With r²SCAN+rVV10 with dielectric-dependent hybrid r²SCAN band edges, we obtain for magnesium silicon arsenide (001) on gallium arsenide (100), lattice match 2 (remark: not checked against measurements) a valence offset (film less substrate) of -0.38 eV and a conduction offset (film less substrate) of 0.25 eV.
Calculations on zinc-blende boron nitride (100) on Si₃Ge(110) [diamond structure (100)] with r²SCAN+rVV10 with HSE06 band edges yield a valence offset (film less substrate) of -2.07 eV and a conduction offset (film less substrate) of 2.90 eV.
Calculations on indium arsenide/AlSb₀.₅As₀.₅ grown on GaSb(001) with HSE06+SOC yield an electron barrier from the first layer into the second of 1.073 eV, a hole barrier from the first layer into the second of -0.016 eV, a calculated first layer's gap of 0.263 eV and a calculated second layer's gap of 1.320 eV.
Calculations on TiPdGe on ZnTe(001) with r²SCAN with HSE06 band edges (remark: this method failed its lab check) yield an electron barrier of 1.20 eV and a hole barrier of 0.76 eV.
Calculations on tetragonal germanium dioxide (110) on cesium hexafluorogermanate (110) with r²SCAN+rVV10 with HSE06 band edges yield a valence offset (film less substrate) of 3.86 eV and a conduction offset (film less substrate) of -1.18 eV.
Calculations on sodium chloride (100) on top of tricalcium tungstate (001) with r²SCAN+rVV10 yield a work of separation of 0.97 J/m², a shortest distance across of 2.25 Å and an interface dipole of 0.52 eV.
With r²SCAN+rVV10, we obtain for chromium dioxide (100) on top of barium sulfide (100) a shortest distance across of 2.56 Å and an interface dipole of 1.85 eV.
With r2SCAN meta-GGA, we obtain for the crystalline Nb₃MoN₄/hafnium oxide interface, interfacial oxygen 7 nm⁻² (remark: a learned potential made the glass; this method failed its lab check) an effective work function of 5.348 eV.